Simulation summary

When SrCuW$_{2}$O$_{8}$ (space group P$\bar{1}$) is calculated with r²SCAN+U, the copper 3d occupation number per atom is 9.2, the occupied Cu 3d band centre relative to the VBM is -3.19 eV, the tungsten 5d occupation number per atom is 3.0, the occupied W 5d band centre relative to the VBM is -4.00 eV, the oxygen 2p occupation number per atom is 4.9 and the occupied O 2p band centre relative to the VBM is -2.43 eV.
When AgBi$_{2}$NbO$_{6}$ (space group P2$_{1}$/c) is calculated with r²SCAN, the niobium 4d occupation number per atom is 2.5, the occupied Nb 4d band centre relative to the VBM is -4.28 eV, the oxygen 2p occupation number per atom is 5.0 and the occupied O 2p band centre relative to the VBM is -3.00 eV.
We ran r²SCAN on Ti2Co12P7 (space group P-6) and found that its titanium 3d occupation number per atom is 3.0, its E$_{F}$-referenced center of mass of the occupied Ti 3d partial DOS is -2.45 eV, its cobalt 3d occupation number per atom is 7.9, its E$_{F}$-referenced center of mass of the occupied Co 3d partial DOS is -2.42 eV, its phosphorus 3p occupation number per atom is 3.7 and its E$_{F}$-referenced center of mass of the occupied P 3p partial DOS is -5.80 eV.
We ran r²SCAN on Hg$_{4}$As$_{2}$O$_{7}$ (space group Pnma) and found that its oxygen 2p occupation number per atom is 5.0 and its occupied O 2p band centre relative to the VBM is -3.24 eV.
We ran r²SCAN on Rb2Sc(IO3)6 (space group R-3) and found that its oxygen 2p occupation number per atom is 4.9 and its E$_{F}$-referenced center of mass of the occupied O 2p partial DOS is -2.07 eV.
When SrLaCuTe$_{3}$ (space group Pnma) is calculated with r²SCAN+rVV10, the lanthanum 5d occupation number per atom is 2.0, the lanthanum 4f occupation number per atom is 0.2, the occupied La 4f band centre relative to the VBM is -1.26 eV, the copper 3d occupation number per atom is 9.8, the occupied Cu 3d band centre relative to the VBM is -1.92 eV and the tellurium 5s occupation number per atom is 1.7.
We ran r²SCAN on Sr$_{2}$BiMnS$_{5}$ (space group Cmc2$_{1}$) and found that its bismuth 6s occupation number per atom is 1.9, its occupied Bi 6s band centre relative to the VBM is -10.05 eV, its bismuth 6p occupation number per atom is 2.2, its manganese 3d occupation number per atom is 5.3, its occupied Mn 3d band centre relative to the VBM is -2.72 eV and its sulfur 3p occupation number per atom is 5.0.
We ran r²SCAN+U on Sr$_{2}$YMnO$_{5}$ (space group Cmc2$_{1}$) and found that its yttrium 4d occupation number per atom is 1.3, its occupied Y 4d band centre relative to the VBM is -2.89 eV, its manganese 3d occupation number per atom is 5.0, its occupied Mn 3d band centre relative to the VBM is -3.23 eV, its oxygen 2p occupation number per atom is 5.1 and its occupied O 2p band centre relative to the VBM is -2.35 eV.
We ran r²SCAN on CoPt$_{9}$Ga$_{2}$ (space group P4/mmm) and found that its cobalt 3d occupation number per atom is 7.5, its E$_{F}$-referenced center of mass of the occupied Co 3d partial DOS is -3.04 eV, its platinum 5d occupation number per atom is 8.9, its E$_{F}$-referenced center of mass of the occupied Pt 5d partial DOS is -3.53 eV, its gallium 4s occupation number per atom is 1.3 and its E$_{F}$-referenced center of mass of the occupied Ga 4s partial DOS is -6.94 eV.
We ran r²SCAN on HfRh$_{3}$Si$_{2}$ (space group C2/m) and found that its hafnium 5d occupation number per atom is 2.8, its E$_{F}$-referenced center of mass of the occupied Hf 5d partial DOS is -2.73 eV, its rhodium 4d occupation number per atom is 8.4, its E$_{F}$-referenced center of mass of the occupied Rh 4d partial DOS is -3.18 eV, its silicon 3p occupation number per atom is 2.8 and its E$_{F}$-referenced center of mass of the occupied Si 3p partial DOS is -4.20 eV.
When Y3Ru2Ge (space group P4/mmm) is calculated with r²SCAN, the yttrium 4d occupation number per atom is 2.1, the E$_{F}$-referenced center of mass of the occupied Y 4d partial DOS is -2.03 eV, the ruthenium 4d occupation number per atom is 7.5, the E$_{F}$-referenced center of mass of the occupied Ru 4d partial DOS is -1.64 eV, the germanium 4s occupation number per atom is 1.4 and the E$_{F}$-referenced center of mass of the occupied Ge 4s partial DOS is -8.66 eV.
When MgRuSn (space group I4mm) is calculated with r²SCAN, the ruthenium 4d occupation number per atom is 7.8, the E$_{F}$-referenced center of mass of the occupied Ru 4d partial DOS is -2.28 eV, the tin 5s occupation number per atom is 1.5, the E$_{F}$-referenced center of mass of the occupied Sn 5s partial DOS is -8.09 eV, the tin 5p occupation number per atom is 3.0 and the E$_{F}$-referenced center of mass of the occupied Sn 5p partial DOS is -3.77 eV.
When C10H22N2O (space group C2/c) is calculated with r²SCAN+rVV10, the carbon 2p occupation number per atom is 3.0, the occupied C 2p band centre relative to the VBM is -4.65 eV, the hydrogen 1s occupation number per atom is 0.7, the occupied H 1s band centre relative to the VBM is -5.08 eV, the oxygen 2p occupation number per atom is 5.1 and the occupied O 2p band centre relative to the VBM is -3.24 eV.
We ran r²SCAN on Nb4MnRu3 (space group P4/mmm) and found that its niobium 4d occupation number per atom is 4.1, its E$_{F}$-referenced center of mass of the occupied Nb 4d partial DOS is -3.23 eV, its manganese 3d occupation number per atom is 5.9, its E$_{F}$-referenced center of mass of the occupied Mn 3d partial DOS is -2.26 eV, its ruthenium 4d occupation number per atom is 7.3 and its E$_{F}$-referenced center of mass of the occupied Ru 4d partial DOS is -3.29 eV.
When Na2ThSnTe4 (space group P2/m) is calculated with r²SCAN+rVV10, the tellurium 5s occupation number per atom is 1.7, the occupied Te 5s band centre relative to the VBM is -10.70 eV, the tellurium 5p occupation number per atom is 4.6 and the occupied Te 5p band centre relative to the VBM is -2.19 eV.
We ran r²SCAN on Zr$_{2}$Nb$_{2}$Rh (space group I4/mmm) and found that its zirconium 4d occupation number per atom is 3.0, its E$_{F}$-referenced center of mass of the occupied Zr 4d partial DOS is -2.02 eV, its niobium 4d occupation number per atom is 4.3, its E$_{F}$-referenced center of mass of the occupied Nb 4d partial DOS is -1.56 eV, its rhodium 4d occupation number per atom is 8.3 and its E$_{F}$-referenced center of mass of the occupied Rh 4d partial DOS is -2.92 eV.